{"formula": "ScRbO2", "sg": "P63/mmc", "xc": "optB88-vdW", "ΔEf [eV per atom]": -2.81}
{"formula": "CaFeOTe", "sg": "P21/m", "xc": "TASK", "max. atomic spin moment ms [μB]": 3.559}